HSE06 gives a (001)-oriented surface of mackinawite (FeS) (S-terminated, with 2 Fe beneath, from the bulk band edges) an E_vac − E_CBM of 3.96 eV.